Simulation summary

HSE06 run on HfZrNbN2 (R3m, #160) finished: heat of formation = -1.4 eV atom⁻¹
r²SCAN run on RaCd2P2 (P-3m1, #164) finished: heat of formation = -0.7 eV atom⁻¹
GGA-PBEsol run on Ag2In3Sn (Fmm2, #42) finished: heat of formation = -0.1 eV atom⁻¹
vdW-DF-cx run on LaCuZnGa2 (I-4m2, #119) finished: heat of formation = -0.5 eV atom⁻¹
optPBE-vdW run on GaGeSb (P-3m1, #164) finished: heat of formation = 0.0 eV atom⁻¹
MACE-MPA-0+D3(BJ) (machine-learned potential) run on Na2PtS2 (Immm, #71) finished: heat of formation = -0.9 eV atom⁻¹
PBEsol+SOC run on ZrVSi (P4/nmm, #129) (remark: doubtful: it includes the strain energy of another functional's geometry) finished: heat of formation = -0.8 eV atom⁻¹
HSE06 run on Mg4AsSe2Cl (I4/mmm, #139) finished: heat of formation = -1.3 eV atom⁻¹
LDA run on ordered Cd0.4Hg0.4Zn0.2S (R3m, #160) (remark: doubtful: it includes the strain energy of another functional's geometry) finished: heat of formation = -0.5 eV atom⁻¹
PET-OMAD-S (machine-learned potential) run on InGaBAlP4 (Pm, #6) finished: heat of formation = -0.2 eV atom⁻¹
SevenNet-l3i5 (machine-learned potential) run on WVZrSnS8 (P-1, #2) finished: heat of formation = -0.8 eV atom⁻¹
LDA run on Y2Si2Se7 (C2/m) finished: heat of formation = -0.9 eV atom⁻¹
r²SCAN+D3(BJ) run on Cs2AuI (R-3m, #166) (remark: doubtful: it includes the strain energy of another functional's geometry) finished: heat of formation = -1.1 eV atom⁻¹
LDA run on Mg4RhCu (I422, #97) (remark: doubtful: it includes the strain energy of another functional's geometry) finished: heat of formation = -0.3 eV atom⁻¹
GGA-PBEsol run on ordered In0.6Ga0.2Al0.2N (R3m, #160) finished: heat of formation = -0.3 eV atom⁻¹
GGA-PBEsol run on Cs2LiSb (F-43m, #216) finished: heat of formation = -0.3 eV atom⁻¹
r²SCAN run on Ti3Sn (Pm-3n, #223) finished: heat of formation = -0.3 eV atom⁻¹
LDA run on ScAs3Se4Te2 (Cm) (remark: doubtful: it includes the strain energy of another functional's geometry) finished: heat of formation = -0.4 eV atom⁻¹
HSE06 run on CaNi2B2 (C2/c, #15) (remark: doubtful: it includes the strain energy of another functional's geometry) finished: heat of formation = -0.3 eV atom⁻¹
PBEsol+D3(BJ) run on AlIn2As3 (P6322) finished: heat of formation = 0.0 eV atom⁻¹
GGA-PBEsol run on Sc2AlN3 (Cmcm, #63) finished: heat of formation = -1.7 eV atom⁻¹
GGA-PBEsol run on LiTiTe2 (P-3m1, #164) finished: heat of formation = -0.8 eV atom⁻¹
SCAN run on GaClBrI (P21/m) (remark: doubtful: it includes the strain energy of another functional's geometry) finished: heat of formation = -0.9 eV atom⁻¹
TM run on RbVCl6 (C2/m) finished: heat of formation = -1.4 eV atom⁻¹